DFT results

crystal  symmetry  case  functional  remark  result
strontium chloride SrCl4  P-1, no. 2  Te substituting for Cl (TeCl) (site 3 of 4), 1 of 24 replaced  PBEsol0  doubtful  calculated largest gap near EF 2.233 eV
yttrium aluminum oxide YAlO3  R-3c, no. 167  -  TM  -  calculated largest gap near EF 5.202 eV; calculated E_LUMO − E_HOMO 5.202 eV
melilite-type Sr2CoGe2O7  -  neutral O vacancy (VO) (next to 2 Ge), 48 atoms/cell  DFT-HSE06  -  calculated largest gap near EF 3.692 eV; calculated E_LUMO − E_HOMO 3.692 eV; total spin moment ms of the cell 12 μB; largest atomic spin magnetic moment 2.608 μB
magnesium mercury zinc sulfide Mg2HgZnS4  P3m1, no. 156  neutral S vacancy (VS) (next to 1 Hg and 3 Zn), 32 atoms/cell  DFT-HSE06  -  calculated largest gap near EF 2.122 eV; calculated E_LUMO − E_HOMO 2.122 eV
potassium copper phosphide K2CuP  Cmcm, no. 63  -  DFT-HSE06  -  calculated largest gap near EF 1.883 eV; calculated E_LUMO − E_HOMO 1.883 eV
Sn2Ge3SSe4  Cm, no. 8  -  DFT-HSE06  -  calculated largest gap near EF 0.233 eV; calculated E_LUMO − E_HOMO 0.233 eV
ordered Hf0.6Zr0.4Se2  -  Sn substituting for Zr (SnZr) in a sheet, 1 of 4 replaced  DFT-HSE06  -  calculated largest gap near EF 0.866 eV; calculated E_LUMO − E_HOMO 0.866 eV
GaSI  Pmn2_1, no. 31  neutral S vacancy (VS), 36 atoms/cell  r2SCAN+D3(BJ)  -  calculated largest gap near EF 0.734 eV; calculated E_LUMO − E_HOMO 0.160 eV
Cd5S2SeTe2  Cm  neutral Se-on-S antisite (site 1 of 2), 30-atom cell  GW (G₀W₀@r2SCAN)  -  calculated largest gap near EF 1.157 eV; calculated E_LUMO − E_HOMO 1.157 eV
2H-BaNiO3  P6_3/mmc, no. 194  Pd substituting for Ni (PdNi), 1 of 6 replaced  PBEsol+U  -  calculated largest gap near EF 1.594 eV; calculated E_LUMO − E_HOMO 1.594 eV
Li8TeSe3O16  P2  neutral Li vacancy (site 3 of 5), 28-atom cell  WC  doubtful: the cell, or its vacuum, may be too small for this result  calculated largest gap near EF 1.565 eV; calculated E_LUMO − E_HOMO 0.732 eV
TiSiO4  F-43m, no. 216  -  LDA+U  -  calculated largest gap near EF 4.197 eV; calculated E_LUMO − E_HOMO 4.197 eV